First-principles data

K₂TeOF₄ (Cmcm)
functional: r²SCAN
electrons per atom (filled shells, K 3p): 6.0
band centre from the valence band top (filled shells, K 3p): -10.96 eV
electrons per atom (filled shells, Te 5s): 1.4
band centre from the valence band top (filled shells, Te 5s): -7.10 eV
electrons per atom (filled shells, Te 5p): 1.7
band centre from the valence band top (filled shells, Te 5p): -3.70 eV

ZrTiZn2 (P4/mmm)
functional: r²SCAN
elastic constant (C11): 153 GPa
elastic constant (C12): 102 GPa
elastic constant (C13): 99.3 GPa
elastic constant (C33): 164 GPa
elastic constant (C44): 92.5 GPa
elastic constant (C66): 91.0 GPa